Computed values

r²SCAN+rVV10 on r²SCAN geometries run on OH/H co-terminated Si(100)-(2×1), one of each per dimer, OH aligned on one side of the row, one impact of a neutral 25 eV Ar atom, θ = 0°, aim point 0.1 Å from the topmost Si atom, impact parameters 0.97 Å to H at 2.0 Å above the top and 0.73 Å to O at 1.5 Å above the top, T = 0 K (remark: not checked against measurements; a longer run might end differently; one trajectory, not a mean) finished: E(relaxed slab) + E(departed species at rest) − E(initial slab) − E(free projectile) = 3.33 eV